First-principles data

BaMg2AuAg (I4mm), (100) surface, 4.5 Å film
functional: HSEsol
workfunction: 2.91 eV

intermetallic Ru$_{2}$RhCoAl$_{4}$(11$\bar{2}$0) slab (No. 160), 10.4 Å thick film
functional: DFT (LDA)
workfunction: 4.97 eV

intermetallic LaPdCuGa(11$\bar{2}$0) slab (No. 160), 6.5 Å thick film
functional: DFT-PBEsol
workfunction: 3.62 eV

Au6Ag5In (Immm), (001) surface, 12.2 Å film
functional: DFT (r2SCAN)
workfunction: 4.52 eV

Pd5Au (C2/m), (100) surface, 11.3 Å film
functional: DFT-PBEsol
workfunction: 5.42 eV

LaZnRhGe2 (I-4m2), (100) surface, 6.2 Å film
functional: hybrid DFT (HSE06)
workfunction: 3.75 eV

LaAgAl4Ge2 (R-3m), (10-10) surface, 3.7 Å film
functional: DFT-PBEsol
workfunction: 4.25 eV

intermetallic CoPt$_{2}$Ni$_{4}$, (100)-oriented slab, around 8 Å in thickness, indices relative to the ordered structure's axes, outermost Pt exchanged for Pd
functional: hybrid DFT (HSE06)
remark: doubtful
workfunction: 4.14 eV

gallium monoxide(001) slab (No. 92), 13.5 Å thick film
functional: DFT-PBEsol
workfunction: 5.34 eV

W2Ga2Al7 (C2/m), (010) surface, 4.1 Å film
functional: HISS+SOC
workfunction: 3.88 eV

intermetallic La$_{2}$Rh(11$\bar{2}$0) slab (No. 166), 6.4 Å thick film
functional: DFT-PBEsol
workfunction: 2.94 eV

intermetallic IrSn$_{4}$(100) slab (No. 125), 12.7 Å thick film
functional: HSEsol
workfunction: 4.33 eV

BiI$_{2}$O$_{2}$Y, substitutional Se impurity at the I site (SeI) (next to 1 Bi, 4 I, 4 O and 4 Y) in a sheet, 1 out of 8
functional: WC
workfunction: 6.04 eV

intermetallic CoIn$_{2}$, (101)-oriented slab, with a thickness of about 8 Å
functional: DFT (r2SCAN)
remark: doubtful: the cells may be in different spin or electronic states, so their differences needn't come from the stated change
workfunction: 4.37 eV

intermetallic Rh$_{3}$Ga(100) slab (No. 59), 4.4 Å thick film
functional: SOGGA
workfunction: 4.88 eV

Zr3Au2Zn4, (001) film, about 14 Å thick ({10-11} on the underlying hexagonal axes), with Cu for the outermost Zn
functional: hybrid DFT (HSE06)
workfunction: 3.95 eV